First-principles data

formula & theory & remark & result \\
\hline
cubic ScNiSb (110)/cubic CsBr (110) & r²SCAN+rVV10 & - & work of separation (WoS) 0.812 J/m^2; shortest interatomic distance across the interface 2.81 Å; interface dipole barrier 1.92 eV \\
rhombohedral Y₂C (0001)/cubic La (111) & r²SCAN+rVV10 & - & work of separation (WoS) 1.79 J/m^2; shortest interatomic distance across the interface 3.97 Å; work function difference (Y₂C minus La) 0.547 eV \\
α-Al (110)/cubic La₂Hf₂O₇ (110) & r²SCAN+rVV10 & this method failed a lab check: work of separation & work of separation (WoS) 0.991 J/m^2 \\
I-42d ZnCN2(110) on F-43m InP(110) & r²SCAN+rVV10 & - & work of separation (WoS) 0.735 J/m^2; shortest interatomic distance across the interface 2.28 Å; interface dipole barrier 0.737 eV \\
cubic LiCl (100)/hexagonal AlN (101̄0) & r²SCAN+rVV10 & - & work of separation (WoS) 1.01 J/m^2; shortest interatomic distance across the interface 1.93 Å; interface dipole barrier -0.816 eV \\
hexagonal InGaO₃ (112̄0)/cubic GaAs (110) & r²SCAN+rVV10 & - & work of separation (WoS) 1.09 J/m^2; shortest interatomic distance across the interface 1.82 Å; interface dipole barrier -0.910 eV \\
orthorhombic perovskite BaTiO₃ (010)/trigonal BaMg₂As₂ (0001) & r²SCAN+rVV10 & - & work of separation (WoS) 0.958 J/m^2; shortest interatomic distance across the interface 1.95 Å; interface dipole barrier -0.423 eV \\
hexagonal InGaO₃ (0001)/tetragonal YPO₄ (100) & r²SCAN+rVV10 & - & work of separation (WoS) 0.867 J/m^2; shortest interatomic distance across the interface 2.37 Å; interface dipole barrier -1.06 eV \\